Simulation summary

compound; space group; system; functional; remark; result
MoSi2 (moly disilicide); I4/mmm, No. 139; Sn on the Mo site; optB86b-vdW on r2SCAN geometries; "not checked against measurements; may not be converged with the cell's size"; dissolution energy of Sn with elemental bulk Sn and Mo as reference states 5.87 eV
Ti (titanium); P6_3/mmc, No. 194; Rh replacing Ti at the peak of the γ-surface path for a 1/3[-12-10] displacement on (10-10); r2SCAN; this method probably overstates the magnetism; "magnetic moment of the rhodium atom on the lattice site closest to the fault 0.04 Bohr magnetons; magnetic moment of the rhodium atom at a site remote from the fault plane 0.01 Bohr magnetons"
the gas-phase abstraction TaF5 + CH3 → TaF4 + CH3F; -; -; ωB97X-D3(BJ); -; "activation entropy at 298 K and 1 bar relative to the separated reactants on the doublet surface -112.6 J/(mol K); ZPE correction to the doublet barrier height measured from the isolated reactants 12.2 kJ mol⁻¹"
hydrolytic cleavage of the indium–oxygen bond of the In2O3 model compound In(OH)2(H2O)-OIn(OH)2(H2O) by H2O in an aqueous medium; -; neat H₂O, hydrolytic route, 3 added explicit H₂O; r2SCAN-D4/SMD//B3LYP-D4; "this method missed its lab check; includes the metal's uptake of water; the metal may hold too few waters; forms with a further bridge, which can be much lower, were left out"; "relative Gibbs energy of the pre-reactive complex (25 °C, separated reactants as zero) -50.9 kJ mol⁻¹; G(TS) − ΣG(isolated reactants) for In–O bond cleavage at 25 °C -12.9 kJ mol⁻¹; relative Gibbs energy of the post-reaction complex (25 °C, separated reactants as zero) -16.2 kJ mol⁻¹"
N2O adsorbed on bare anatase TiO2(101); -; coverage 0.86 per nm², intact; r2SCAN+rVV10; -; "net atoms-in-molecules (Bader) charge on the adsorbate 0.00 e; adsorbate-induced shift of the vacuum level -0.26 eV"
InGaZnO4 (indium gallium zinc oxide); P2/m, No. 10; Zn monovacancy adjacent to Al on the Zn site, Ga and Zn ordered in rows, charge 0, spin 1/2, about C1 symmetry, nucleus: O with 1 Ga at 1.90 Å and 1 Zn at 2.00 Å, with the most spin; r2SCAN on HSE06 geometries; this charge is never the stable one; "electric quadrupole interaction constant eQV_zz/h of O-17 -11.2 MHz; Voronoi spin population of the atom 0.732 electrons"
HfO2 with the tetragonal P42/nmc structure; -; coherent with the (001) plane of the polar phase at -3% biaxial strain, in its own most stable orientation; r2SCAN+rVV10; this method missed its lab check; ΔE relative to the polar Pca2_1 film 45.9 meV per formula unit
Ru; P63/mmc; step along [0001] on the (10-10) surface, unreconstructed, terrace ending in a close pair of planes, one layer high, from the vicinal (2-1-10) surface with terraces 4.0 Å wide, lowest-energy edge termination in PBEsol, whose least coordinated atom is Ru with 7 neighbours, mean over the Ru atoms with 11 neighbours within 3.15 Å; PBEsol; -; "outward displacement from the bulk position normal to the vicinal surface -0.01 Å; mean bond-length relaxation (d − d_bulk)/d_bulk -0.8 %; centre of gravity of the occupied d states referenced to the Fermi energy -3.27 eV"
one In atom on suspended single-layer h-BN with a double vacancy; -; adsorption site, 70-atom periodic sheet; r2SCAN+rVV10; -; "ε_HOMO relative to E_vac on the atom's side -4.80 eV; LUMO energy relative to the vacuum level on the atom's side -3.48 eV"
amorphous SiO2 with 4.1 OH/nm²; -; reaction O-H* + SiMe2(nOct)(NMe2) → O-SiMe2(nOct)* + HNMe2 (SiMe2(nOct)(NMe2) = (dimethylamino)dimethyl(octyl)silane), supercell area 2.90 nm², p_gas = 10 Pa; transition-state theory on r2SCAN+rVV10; "this method missed its lab check on sticking probabilities; a lower path may exist; no saddle was found; one patch of a glass that a learned potential made; the slab has a lower form"; log10 of the fraction of impinging molecules that react at 250 °C -3.3
wurtzite AlN; P63mc; N on Al's site, charge +1, spin 1/2, about Cs symmetry, nucleus: Al with 4 N at 1.85 to 1.98 Å, 2.8 Å from the atom with the most spin, mean of 2 alike; HSE06; -; "²⁷Al quadrupolar coupling constant 8.61 MHz; quadrupole asymmetry parameter 0.29; Voronoi spin population of the atom 0.017 electrons; atomic s spin population ρs (PAW sphere) 0.004 electrons; atomic p spin population ρp (PAW sphere) 0.007 electrons; integrated d spin density inside the atomic PAW sphere 0.003 electrons"
gas-phase reaction TeH(NHMe) → Te + MeNH2; -; -; CCSD(T)//PBE0-D3(BJ); "not checked against measurements; the products need a change of spin"; one-step activation enthalpy at 298 K 141.9 kJ mol⁻¹
reaction 5 Al(C2H5)3(g) + TiCl4(g) → TiAl(s) + 4 Al(C2H5)2Cl(g) + 7/2 C2H4(g) + 7/2 C2H6(g); -; -; RPBE//rev-vdW-DF2; this method missed its lab check, putting depositions too far uphill; "reaction energy (electronic) -1.00 eV; ΔG at 200 °C with each gas at 1 bar -4.22 eV; ΔG at 300 °C with each gas at 1 bar -4.87 eV; ΔG at 400 °C with each gas at 1 bar -5.49 eV"
α-aluminum(III) oxide; R-3c, No. 167; H in an interstitial position adjacent to an Al monovacancy, charge -1, spin 1/2, about C1 symmetry, nucleus: H with 1 O at 0.98 Å, part of the defect, 2.49 Å from the atom with the most spin; PBEsol on HSE06 geometries; -; "isotropic ¹H HFCC a_iso -0.01 MHz; axial component b of the ¹H hyperfine tensor (with A∥ = a + 2b) 3.13 MHz; Voronoi spin population of the atom 0.003 electrons"
CH3N(CH3)CH2CN(CH3)CH3* + O* → CH3N(CH2)CH2CN(CH3)CH3* + OH* step on the (111) surface of Ni; -; -; rev-vdW-DF2; close to its periodic image, so may depend on the cell's size; "length of the breaking C-H bond in the transition state 1.47 Å; r(H···O) of the newly forming bond in the transition structure 1.22 Å; modulus of the imaginary harmonic frequency of the transition structure on a rigid slab 1479 cm-1; net Bader charge on the adsorbate in the activated complex -1.08 e; zero-point energy correction to the forward activation energy -0.19 eV"
oxygen vacancy near the a-Al2O3/a-SiO2 interface; -; 0.6 Å from interface 1 in a-Al2O3, coordinated by 1 Al and 1 Si, EF at the a-Al2O3 VBM, chemical potential referenced to O2 molecules; HSE06; "one site in one model; a lower structure may be missing; not checked against measurements"; formation energy for a defect charge of +2 0.01 eV
Mo (110), bare; -; "tricarbonyl(cycloheptatriene)molybdenum adsorbed on a full inhibitor layer of trimethoxy(propyl)silane (bound by Si(nPr)(OMe)3 → SiC5H13O2* + CH2O* + ½ H2; 2.0 per nm²), less one molecule per cell,, supercell area 1.54 nm², p_gas = 10 Pa"; transition-state theory on rev-vdW-DF2//r2SCAN+rVV10; "not checked against measurements; a structure isn't fully relaxed; with estimated vibrations"; log10 θeq of the intact molecule at 250 °C, neglecting reactions 0.0
Cu (111), bare; -; "reaction RuCpEt(CO)2 → C9H9O2Ru* + H* (by C-H scission; RuCpEt(CO)2 = dicarbonyl(cyclopentadienyl)(ethyl)ruthenium), A = 0.88 nm² per cell"; r2SCAN+rVV10; not checked against measurements; energy change of reaction from isolated reactants to adsorbed products -0.78 eV
the gas-phase dissociative ionization e⁻ + GeHBr3 → GeBr3⁺ + H + 2 e⁻; -; -; B2GP-PLYP-D3(BJ)//ωB97X-D3(BJ); not checked against measurements; 0 K thermochemical limit for the reaction 11.14 eV
ZrF4 (β polymorph), (100) surface; -; reaction Zr* + 4 F* + 2 Hhfac(g) → Zr vacancy + ZrF2(hfac)2(g) + 2 HF(g) at a top Zr atom (originally bonded to 6 F), surface area of 1.54 nm² per cell; ωB97M-V//r2SCAN+rVV10; r2SCAN+rVV10 missed its lab check on which materials etch; net reaction energy per atom removed 2.98 eV
amorphous phase of In-Ga-Zn-O with 4:2:3 cation stoichiometry; -; "Zn atom (bonded to 5 O; 3.66 Å from the defect) at interstitial H (charge +1; as a hydroxyl; nearest metals Zn at 2.3 Å, In at 2.4 Å, Ga at 2.5 Å, Zn at 2.7 Å and In at 3.0 Å)"; LAK on r2SCAN geometries; "such values missed their lab check; a learned potential made the glass; includes a lasting rearrangement of the glass; the sign means little, as η is near 1"; nuclear quadrupole coupling constant C_Q of ⁶⁷Zn -6.9 MHz
baddeleyite (zirconium(IV) oxide); -; H on the O site, Wyckoff position 4e, coordinated by 3 Zr and 1 O at 2.21 Å on average, chemical potentials chosen to minimize the formation energy, μ_H = -0.71 eV and μ_O = -5.38 eV referenced to the elements; r2SCAN with HSE06 band edges; not checked against measurements; "defect formation energy ΔHD,q (q = +1, EF = EV) -3.60 eV; defect formation energy ΔHD,q (q = -1, EF = EV) 6.13 eV; ΔHf (EF = E_VBM + Eg/2) -0.99 eV"
acac adsorbed on Ni/Si-terminated NiSi(111); -; acac: acetylacetonate; rev-vdW-DF2; this method missed its lab check; formation energy relative to CH4(g), H2O(g) and H2(g) 3.07 eV
MoNF2 bound to the (001) face of β-Mo2N terminated by both molybdenum and nitrogen; -; -; optB88-vdW//rev-vdW-DF2; the same calculation in rev-vdW-DF2 missed its lab check; formation energy relative to Mo(s), HF(g), NH3(g) and H2(g) -2.58 eV